## amorphous SiO2 with 4.1 OH per nm², surface O atom (bonded to Si, and to O of the adsorbate; accepting an H bond from O; 2.0 Å below the adsorbate-free surface's top heavy atom) beside adsorbed atomic O, coverage 0.69 per nm²
r²SCAN+rVV10 results
remark: one small patch, and a learned potential made the glass; the surface is metastable, as it has a lower form; a bond of the surface opens
interatomic distance between bonded O and Si atoms: 1.68 Å
surface–adsorbate O–O bond distance: 1.47 Å
H···acceptor distance of the hydrogen bond accepted from O: 1.84 Å